DFT results

intermediate in the aqueous cleavage of the Si-Si bond of Si(OH)3-Si(GeH3)3 (a cluster model of SiGe) by water, 3 further explicit waters, in pure water, direct path with no adduct; at this point: with the bond broken and a new group on the center | ωB97M-V/SMD//B3LYP-D4 | charge of the central Si in Knizia's intrinsic atomic orbital scheme: 1.96 e | IAO atomic charge on the departing Si atom: -0.40 e
Si (Fd-3m) with Mn on 0.781% of the Si sites (3.9×10²⁰ cm⁻³), periodic array of neutral dopants, at the undoped r2SCAN lattice, no spin-orbit coupling | TASK on r²SCAN geometries (remark: not checked against measurements; its carriers are neither clearly free nor bound; the valence band edge is ill-defined) | calculated mean energy of the second-lowest majority-spin impurity band in the gap above the valence band edge: 0.42 eV | calculated E_min − E_VBM of the second-lowest majority-spin impurity band in the gap: 0.23 eV | calculated top of the second-lowest majority-spin impurity band in the band gap, measured from the valence-band maximum: 0.61 eV | occupation of the second majority-spin in-gap impurity band counted up from the lowest: 4 % | localisation on Mn of the next-to-lowest majority-spin impurity band in the gap: 24 % | projected weight on the manganese dopant's neighbours of the second-lowest majority-spin impurity band in the band gap: 26 %